Computed values

formula & case & theory & phonon mean free path (below which 10% of the heat is carried) [nm] & phonon mean free path (below which 50% of the heat is carried) [nm] & phonon mean free path (below which 90% of the heat is carried) [nm] \\
\hline
diamond (C) & RTA, 300 K & HSE06 (partly with r2SCAN force constants) + Boltzmann transport (3- and 4-phonon and isotope scattering) & 260 & 620 & 16000 \\